Calculated properties

At the HSE level, Ta_i in tetragonal ordered Ge0.25Si0.75 in P-4m2 (ordered phase of the alloy) (remark: a lower state may be missing; a charge may not be stable; this method missed its lab check) shows a highest stable charge state of 2 e.
At the r2SCAN+rVV10 level, H2 adsorbed on amorphous MoO3 with 4.1 OH per nm² (a model of molybdenum's native oxide), carrying the product of Mo(CO)6 → Mo(CO)5* + CO (cell footprint 1.46 nm²) (remark: one patch of a glass that a learned potential made; the precursor's own reaction is doubtful) shows a shortest H_mol···H_surf contact of 2.11 Å and a Q_Bader(adsorbate) of 0.01 e.
According to HSE06 on r2SCAN geometries, an O atom (bonded to 2 In and 1 Ga; 3.40 Å from the defect) at an O vacancy (charge +2; the missing O was bonded to 3 In; nearest metals In at 2.3 Å, In at 2.5 Å, In at 3.0 Å, In at 3.2 Å and In at 3.5 Å) in amorphous 10:1:1 indium-gallium-zinc oxide (remark: such values missed their lab check; a learned potential made the glass) has a ¹⁷O NMR quadrupolar coupling parameter C_Q of 7.17 MHz.
At the ωB97M-V/C-PCM//B3LYP-D4 level, Si-Ge bond breaking by OH⁻(aq) in SiGe modeled as a Si(GeH3)(OH)2-GeH3 cluster (1 M etchant, 3 more waters treated explicitly, associative channel) (remark: this method missed its lab check) shows a Gibbs free energy of association of the separated reactants into the reactant complex at 25 °C of -18.3 kJ/mol, a Gibbs free energy of the first transition state (Si-O bond formation) relative to the separated reactants at 25 °C of 26.1 kJ/mol, a free energy of intermediate 1 (adduct) at 25 °C with respect to the separated reactants of -9.6 kJ/mol, a relative Gibbs energy ΔG of INT2 (bond cleaved, incoming group bound to the central atom, 25 °C, separated reactants as zero) of -58.4 kJ/mol, a free energy of the third activated complex (H transfer) relative to the sum of the individual reactant free energies at 25 °C of -36.9 kJ/mol and a Gibbs free energy of the product complex relative to the separated reactants at 25 °C of -111.1 kJ/mol.
At the GGA-PBEsol level, the band of the antisymmetric C-H stretch of CH2 bonded to C and Si (mixed with the antisymmetric C-H stretch of CH2 bonded to two C; one mode per cell) at the reacting site after the step O-H* + Si(nPr)Cl3 → O-Si(nPr)Cl2* + HCl on hydroxylated α-cristobalite SiO2(101) (single silanols, 4.9 OH/nm²) (cell covering 1.6 square nanometres) (remark: not checked against measurements; the product may have lower forms; rough, from few k-points) shows an in-plane infrared intensity Ix + Iy per cell of 1.0 km/mol.
At the PBEsol on r2SCAN+rVV10 geometries level, anatase (TiO2)_16 containing 1 substitutional Ge at Ti positions (sp. gr. P-4m2, zero applied stress, in the ideal anatase basis with b ≥ a) (remark: this method missed its lab check) shows an electronic dielectric constant along a of 6.66, an ε∞ along b of 6.66 and an ε∞ (E ∥ c) of 6.17.
According to HSE06 on r2SCAN geometries, an O atom (bonded to 2 In and 2 Zn; 3.21 Å from the defect) at an O vacancy (charge 0; the missing O was bonded to 2 In, 1 Ga and 1 Zn; nearest metals In at 1.7 Å, Zn at 1.9 Å, In at 2.5 Å, Ga at 2.6 Å and Zn at 3.5 Å) in amorphous 4:2:3 indium-gallium-zinc oxide (remark: such values missed their lab check; a learned potential made the glass; it may ionize in a larger cell) has a ¹⁷O NMR quadrupolar coupling parameter C_Q of -3.36 MHz.
According to PBE0-D3(BJ), gaseous Te(CF3)Cl has a Te-C bond distance, center to ligand of 2.179 Å, a Te-Cl bond distance, center to ligand of 2.319 Å, an IAO partial charge of the central Te atom of 0.46 e and a Bader charge of the central Te atom of 0.74 e.
At the RPBE//rev-vdW-DF2 level, the OH adlayer on the Mo/Si-terminated (110) surface of tetragonal MoSi2 (1.25 nm² of surface per periodic cell) (remark: not checked against measurements) shows an integral formation energy per adsorbate at 0.8 nm⁻², H2O(g)/H2(g) references of -0.41 eV, an integral formation energy per adsorbate at 2.4 nm⁻², H2O(g)/H2(g) references of -0.33 eV and an integral formation energy per adsorbate at 5.6 nm⁻², H2O(g)/H2(g) references of -0.33 eV.
According to RPBE on r2SCAN+rVV10 geometries, individual In atom on a free-standing 1H-MoTe2 monolayer in which O occupies one Te site of the upper Te plane (remark: not checked against measurements) has a through-sheet diffusion barrier from above, starting at the landing site of 3.40 eV and a through-sheet diffusion barrier from below, starting at the landing site of 3.09 eV.
At the B3LYP-D4/C-PCM level, the fourth transition state in the aqueous cleavage of the Si-O bond of Si(OH)F2-OSiH3 (a cluster model of SiO2) by water (helped by H2PO4⁻) (3 further explicit waters, etchant at 1 mol/L, associative path; at this point: Si-O breaks) shows a Si-O bond distance (bond to the leaving group) of 2.156 Å and a magnitude of the imaginary frequency ν‡ of 121 cm-1.
According to r2SCAN+rVV10, an adatom of Na on free-standing monolayer h-BN (remark: the conduction band edge is a weakly bound state; such values missed their lab check) has an Ec − ε(+1/0) of 2.91 eV.
At the TASK on r2SCAN+rVV10 geometries level, a wurtzite-type Al0.67Sc0.33N(0001) capacitor with Ti-terminated TiN(111) electrodes at zero bias (8 cation planes thick, ordered alloy with zigzag chains of the rarer cation, at +1% biaxial strain, rock-salt TiN strained to fit the film, abrupt single-domain model) (remark: the same calculation in r2SCAN+rVV10 missed its lab check; includes any change in the interface's bonding) shows an electron barrier change ΔΦn upon polarization switching (away from the electrode minus toward it) of -1.14 eV.
At the scalar-relativistic LDA level, an isolated neutral Ne–Hg atom pair (lowest-lying state found, measured from the free-atom dissociation limit) (remark: not checked against measurements) shows an interatomic potential at 0.25 Å of 7679.2 eV, an interatomic potential at 0.3 Å of 4926.5 eV, an interatomic potential at 0.35 Å of 3316.5 eV, an interatomic potential at 0.4 Å of 2323.0 eV, an interatomic potential at 0.45 Å of 1669.7 eV and an interatomic potential at 0.5 Å of 1219.7 eV.
At the r²SCAN level, an O atom (bonded to 1 Ga and 3 Zn; 3.83 Å from the defect) at interstitial H (charge +1; as a hydroxyl; nearest metals Ga at 2.3 Å, Ga at 2.3 Å, Zn at 2.7 Å, In at 2.8 Å and Zn at 3.0 Å) in amorphous In-Ga-Zn oxide (In:Ga:Zn = 2:1:2) (remark: not checked against measurements; a learned potential made the glass; without the cell's charged background, about 0.2 eV higher per unit of positive charge; with the core hole its sign may differ) shows an O 1s BE shift (initial state only) vs. mean O BE of the defect-free film of -0.06 eV and an O 1s binding energy shift without final-state effects, relative to the same atom in the absence of the defect of 0.10 eV.
At the harmonic transition-state theory on RPBE//rev-vdW-DF2 level, the reaction chd* → cyclo[CH2CHCHCHCHCH]* + H* on Si-terminated C49-TiSi2(021) (axes a < c < b) (chd: 1,3-cyclohexadiene) shows a log10 k_fwd (s⁻¹) at 200 °C of 5.1, a log10 k_fwd (s⁻¹) at 300 °C of 6.6, a log10 k_fwd (s⁻¹) at 400 °C of 7.6 and a log10 of the reactive sticking coefficient at 300 °C of -12.0.